Computed values

low-density a-InGaZnO4 (ρ = 4.75 g/cm³), O atom (bonded to 1 In, 1 Ga and 1 Zn at 1.84 to 2.05 Å) (the lower in coupling of 2 such), defect-free, quenched sample 5 | HSE06 on r2SCAN geometries (remark: such values missed their lab check; a learned potential made the glass) | ¹⁷O NMR quadrupolar coupling parameter C_Q 4.72 MHz